DFT results

Within rev-vdW-DF2//r2SCAN+rVV10, the etch step (*O)SiF3 + CF4(g) → *OCF3 + SiF4(g) (CF4 breaking the last Si-O back bond; once the site has reacted with 1 HF) on a-SiO2 (4.1 F/nm²) (Si site with initial Si-F bond lengths of 1.56, 1.57 and 1.57 Å and Si-O of 1.61 Å, cleavage of the 1.61 Å bond, 1.45 nm² surface cell) (remark: r2SCAN+rVV10 missed its lab check on barriers; one patch of a glass that a learned potential made; one site of one small amorphous model; the surface is metastable, as it has a lower form) is found to have an activation barrier (from the adsorbed state) of 2.98 eV, a transition-state energy (relative to the separated reactants) of 2.85 eV, a reverse barrier (from the adsorbed products) of 3.10 eV and an overall barrier (largest rise from any state to a later one, desorption included) of 2.98 eV.
The reaction C2H5* → H* + C2H4(g) (β-hydride elimination; the group's β H atom goes to the Si atom that bore the alkyl) at the two atoms of one dimer (Si-C2H5 and Si-H) on Si(001)-(2×1):H surface, apart from the reacting sites (surface cell area 2.36 nm²) was studied in ωB97M-V//r2SCAN+rVV10 with a CCSD(T) cluster correction (remark: not checked against measurements), where its activation barrier equals 3.83 eV and its reverse barrier (from the adsorbed products) equals 2.42 eV.
Within HSE06-D3(BJ)//r2SCAN+rVV10, the reaction SiH3Cl(g) → SiH3* + Cl* (dissociative adsorption) at two bonded surface atoms (bare Ge and bare Ge) on otherwise H-covered Ge(110) (1.36 nm² cell) (remark: r2SCAN+rVV10 missed its lab check on barriers) is found to have an activation barrier (from the adsorbed state) of 0.50 eV, a transition-state energy (relative to the separated reactants) of 0.01 eV, a reverse barrier of 1.78 eV and an overall barrier (largest rise from any state to a later one) of 0.50 eV.
Within rev-vdW-DF2//r2SCAN+rVV10, the reaction N-SiH2(NEt2)* + NH2 → N-SiH(NEt2)* + NH3 (hydrogen abstraction by a radical; following N-H* + SiH2(NEt2)2 → N-SiH2(NEt2)* + HNEt2; the grafted Si is bonded to one NH of the surface) on (0001) surface of β-Si3N4 covered with NH2 (6.0 nm⁻²) and NH (6.0 nm⁻²) (1.50 nm² surface cell) (remark: not checked against measurements) is found to have an activation barrier (from the adsorbed state) of -0.07 eV, a transition-state energy (relative to the separated reactants) of -0.39 eV, a reverse barrier (from the adsorbed products) of 0.94 eV and an overall barrier (largest rise from any state to a later one, desorption included) of 0.33 eV.
The etch step (*Ge)(*GeF)(*Si)SiF + HF(g) → (*Ge)(*GeF)SiF2 + *SiH (HF breaking the Si-Si back bond) on (2×1) Si0.5Ge0.5(100) with one fluorine atom chemisorbed on each atom of the surface dimers (attack on the 2.35 Å bond of Si, initial distances to F, Si, Ge and Ge of 1.59, 2.35, 2.39 and 2.47 Å respectively, 1.22 nm² slab cell) was studied in r2SCAN+rVV10 (remark: this method missed its lab check on barriers; one random arrangement of the alloy), where its activation barrier (from the adsorbed state) equals 1.65 eV, its transition-state energy (relative to the separated reactants) equals 1.06 eV and its reverse barrier equals 1.99 eV.